Simulation summary

tetragonal Ag4Au in I4/m, at 10 GPa by r²SCAN => a-axis length 6.325 Å, lattice constant c 4.028 Å, ρ 12.95 g/cm³, average nearest-neighbor distance ⟨d_NN⟩ 2.824 Å, minimum distance from Ag to its nearest neighbors 2.823 Å, longest Ag bond length in the first coordination shell 2.841 Å
tetragonal ordered Ba0.5Sr0.5PbO3 in I-42m by r2SCAN50 => theoretical VBM–CBM gap 3.3 eV